Formula, Symmetry, Case, Functional, Surface energy [J/m2]
sodium zinc phosphide NaZnP, P4/nmm, "(100) surface, 10.0 Å film", PBE+D3, 0.95